Computed values

Q: What does r²SCAN+rVV10 give for Mo(NMe2)4 adsorbed on hydroxylated anatase TiO2(001), with 4.7 terminal OH per nm² (adsorbed without dissociation, 0.78/nm²) (remark: the gap nearly closes, so it's sensitive to the cell and method; the real surface's reconstruction is left out)?
A: The shortest interfacial N-Ti bond, adsorbate N to substrate Ti is 2.15 Å, the shortest interfacial Mo-O bond, adsorbate Mo to substrate O is 2.05 Å, the largest Δr(Mo–N) upon adsorption is 0.205 Å, the largest Δr(C–N) upon adsorption is 0.022 Å and the largest Δr(C–H) upon adsorption is -0.010 Å.